DFT results

Formula; Symmetry; Theory; Result
ZnInIO6; P321; HSE06+D3; calculated electronic band gap 3.21 eV
weberite Pb2Sb2O7; Ima2; r²SCAN; "ρ_calc 8.24 g/cm³; signed distance to the hull of all other phases (positive above) 3 meV per atom; cohesive energy 4.29 eV per atom"
Mg2In; Cmcm; r²SCAN; total magnetic moment per atom 0.00 μB/atom
Ir/Co2/Re1/Ag2 stack under +0.5% strain; -; GGA-PBEsol; magnet + cap strain energy 1.67 J/m2